Simulation summary

PtF6 + SiCl4 → PtClF5 + SiCl3F (gas-phase ligand exchange) | ωB97M-V//ωB97X-D3(BJ) (remark: not checked against measurements; strong spin-orbit coupling is left out) | enthalpy of reaction at 298 K: -130.9 kJ/mol | reaction free energy ΔG at 100 °C and 1 bar: -141.5 kJ/mol | reaction free energy ΔG at 200 °C and 1 bar: -144.4 kJ/mol | reaction free energy ΔG at 300 °C and 1 bar: -147.3 kJ/mol | reaction free energy ΔG at 400 °C and 1 bar: -150.2 kJ/mol